FeRhS4 [P21/c] by r2SCAN => volume 14.2 Å³ per atom
ordered Mo<sub>2</sub>As<sub>2.5</sub>P<sub>0.5</sub> [#8] by PET-MAD-S 1.6 (machine-learned potential) => volume 17.4 Å³ per atom
C15 Co<sub>2</sub>Nb, point defect Si<sub>Co</sub>, 1 out of 16 by r2SCAN+rVV10 => substitution energy -2.26 eV
O<sub>11</sub>Sr<sub>4</sub>Zr<sub>4</sub> [#1], point defect V<sub>Sr</sub><sup>0</sup> (site 1 of 4), 38 atoms per supercell, pure elements as reference by HSE06 => defect formation energy 2.03 eV